ordered CuBr0.75Cl0.25 [P-43m] / LDA / calculated E_gap: 0.98 eV
ordered Sc0.8In0.2N (100) [C2/m], 4.6-Å-thick slab / PBEsol / average nearest-neighbor distance: 1.999 angstrom / slab thickness between the outermost nuclei: 3.231 angstrom / shortest interatomic distance: 1.963 angstrom